Computed values

Calculations on Al_Pt in PdPt₆Ca₃B₂ (C2/m, No. 12) (1 in every 18 substituted) with HISS yield a N(E) within ~0.4 eV of EF of 0.220 states/eV per atom. With HSE06, we obtain for V_La (q = 0) in AuPt₂La₂ (P4/mbm, No. 127) (cell size N_atoms = 30) a N(E) within ~0.4 eV of EF of 0.401 states/eV per atom. Calculations on Zr_Hf (3-fold site) in Hf₄SeS (P-6m2, No. 187) (1 in every 16 substituted) with HSE06 yield a N(E) within ~0.4 eV of EF of 0.378 states/eV per atom. Calculations on Pd₂HfSr (P4/mmm, No. 123) with PBEsol yield a N(E) within ~0.4 eV of EF of 0.585 states/eV per atom. Calculations on Mg_Cu in CsCl-type CuPd (1 in every 16 substituted) with PBEsol (remark: doubtful) yield a N(E) within ~0.4 eV of EF of 0.870 states/eV per atom. With HSE12, we obtain for Co_Fe in AlFe₂CrC (P4/mmm, No. 123) (1 in every 12 substituted) a N(E) within ~0.4 eV of EF of 0.225 states/eV per atom, a spin polarization near the Fermi level of -6.73 %, a net spin magnetization integrated over the cell of 42.03 μB and a largest on-site spin moment of 2.846 μB. With HSE06, we obtain for Nᵢ (q = 0) in Al₄Pd₂RuLa (R-3m, No. 166) (cell size N_atoms = 32) a N(E) within ~0.4 eV of EF of 0.282 states/eV per atom. With PBEsol, we obtain for Ge_Ga in AlGaNbTi (Pmmm, No. 47) (1 in every 8 substituted) a N(E) within ~0.4 eV of EF of 0.548 states/eV per atom. With r²SCAN+rVV10, we obtain for a neutral Sc-on-Zn antisite in ScRhNiZn (F-43m) (32-atom cell) a N(E) within ~0.4 eV of EF of 0.472 states/eV per atom. With r²SCAN+rVV10+SOC, we obtain for MoPt3 (Pmmm) a N(E) within ~0.4 eV of EF of 0.763 states/eV per atom. With r²SCAN-L, we obtain for V₂Ta₃C₅ (R-3m, No. 166) a N(E) within ~0.4 eV of EF of 0.451 states/eV per atom. With HSE06, we obtain for rutile VO₂ (P4₂/mnm, No. 136) a N(E) within ~0.4 eV of EF of 0.029 states/eV per atom, a spin polarization near the Fermi level of 99.91 % and a largest on-site spin moment of 0.891 μB. Calculations on Pb_Mg in InMg₂SrGe (I4mm, No. 107) (1 in every 10 substituted) with r²SCAN yield a N(E) within ~0.4 eV of EF of 0.328 states/eV per atom. With HSE06, we obtain for a neutral Pt vacancy in ZrPtSi (P63mc) (36-atom cell) a N(E) within ~0.4 eV of EF of 0.184 states/eV per atom. Calculations on a neutral Pt vacancy in WCr2PtN (P4/mmm) (40-atom cell) with r²SCAN yield a N(E) within ~0.4 eV of EF of 0.596 states/eV per atom, a net spin magnetization integrated over the cell of 0.007 μB and a largest on-site spin moment of 2.708 μB. Calculations on Pt_Te (q = 0) in SnPtTe (Pca2₁, No. 29) (cell size N_atoms = 24) with HSE12 yield a N(E) within ~0.4 eV of EF of 0.067 states/eV per atom. With PBEsol, we obtain for Pb_W in WB (C2/c, No. 15) (1 in every 14 substituted) a N(E) within ~0.4 eV of EF of 0.406 states/eV per atom. Calculations on Cᵢ (q = 0) in Cu₂AgMg₃ (P4/mmm, No. 123) (cell size N_atoms = 24) with HSE06 yield a N(E) within ~0.4 eV of EF of 0.250 states/eV per atom. With HSE06+D3(BJ), we obtain for S_As (next to 3 Sb) in BiSbAs₂ (R3m, No. 160) (1 in every 14 substituted) a N(E) within ~0.4 eV of EF of 0.237 states/eV per atom. Calculations on Te_Ti (q = 0) in Ti₃Te (Pm-3n, No. 223) (cell size N_atoms = 32) with r²SCAN+SOC yield a N(E) within ~0.4 eV of EF of 1.071 states/eV per atom. Calculations on Ga_Zn in Zn₂LaBaSi₂ (P-3m1, No. 164) (1 in every 8 substituted) with HSE06 yield a N(E) within ~0.4 eV of EF of 0.402 states/eV per atom. With HSE06, we obtain for C_N (next to 1 Ti and 5 Zr) in TiZr₃N₄ (P-1, No. 2) (1 in every 16 substituted) a N(E) within ~0.4 eV of EF of 0.315 states/eV per atom. With HSEsol, we obtain for Al₂AgTi (P4/mmm, No. 123) a N(E) within ~0.4 eV of EF of 0.359 states/eV per atom. Calculations on Pb_Ga (12-fold site) in Ga₅MnZr (P4/mmm, No. 123) (1 in every 20 substituted) with HSE06 yield a N(E) within ~0.4 eV of EF of 0.347 states/eV per atom, a spin polarization near the Fermi level of -7.53 % and a largest on-site spin moment of 3.189 μB. Calculations on V_Ru (q = 0) in In₅RuY (P4/mmm, No. 123) (cell size N_atoms = 28) with r²SCAN yield a N(E) within ~0.4 eV of EF of 0.362 states/eV per atom. Calculations on Ga_Ge in skutterudite Pt₄SrGe₁₂ (1 in every 24 substituted) with HSE06 (remark: doubtful: this method may have relaxed the cell to another structure than the given one) yield a N(E) within ~0.4 eV of EF of 0.397 states/eV per atom. Calculations on Cl_O (next to 2 Cu) in CuCa₂O₃ (Immm, No. 71) (1 in every 15 substituted) with HSE06 yield a N(E) within ~0.4 eV of EF of 0.055 states/eV per atom. Calculations on AlZnMg₆ (C2/m, No. 12) with SG4 yield a N(E) within ~0.4 eV of EF of 0.379 states/eV per atom. Calculations on Co substituting for Pd (next to 7 Ge and 1 Pd) in Pd3Ge4 (R-3m) (1 in 12) with r²SCAN+rVV10 yield a N(E) within ~0.4 eV of EF of 0.363 states/eV per atom. Calculations on SnVHf₁₀Sb₄ (C2, No. 5) with optB86b-vdW yield a N(E) within ~0.4 eV of EF of 0.818 states/eV per atom. With r²SCAN, we obtain for S_O (site 2 of 2) in 6H-FeBaO₃ (1 in every 18 substituted) a N(E) within ~0.4 eV of EF of 0.247 states/eV per atom, a spin polarization near the Fermi level of -83.66 %, a net spin magnetization integrated over the cell of 20 μB and a largest on-site spin moment of 3.777 μB. Calculations on Pb_Al (next to 10 Al, 1 Mo and 1 Ta) in Al₇Co₃MoTa (P1, No. 1) (1 in every 21 substituted) with HSE06 yield a N(E) within ~0.4 eV of EF of 0.415 states/eV per atom.